At the r²SCAN level, PtAl2 (Fm-3m) (fluorite-type structure, in tension along [111], other stresses relaxed) (remark: past the first instability in r2SCAN) shows a length of the most stretched Pt–Al bond at 17.5% tensile strain of 2.836 Å, a length of the most stretched Pt–Al bond at 20% tensile strain of 2.893 Å, a length of the most stretched Pt–Al bond at 22.5% tensile strain of 2.955 Å, a length of the most stretched Pt–Al bond at 25% tensile strain of 3.025 Å, a length of the most stretched Pt–Al bond at 27.5% tensile strain of 3.100 Å and a length of the most stretched Pt–Al bond at 30% tensile strain of 3.181 Å.